DFT results

With r2SCAN on HSE06 geometries, we obtain for interstitial W in wurtzite gallium nitride (charge +2, spin 1, about Cs symmetry, nucleus: Ga with 4 N at 1.91 to 2.00 Å, 2.86 Å from the atom with the most spin) (remark: the isotropic part lacks core polarization; in a test radical the isotropic part was over 25% off the all-electron value) an isotropic ⁶⁹Ga hyperfine coupling a of 52.4 MHz and an axial ⁶⁹Ga hyperfine coupling b (A∥ = a + 2b) of 2.38 MHz.